Computed values

* Hf2GeN4 [#122], -2.4% uniaxial strain along [001]: DFT-LDA energy relative to the unstrained cell 6.390 meV/atom, uniaxial stress, positive in tension -6.933 GPa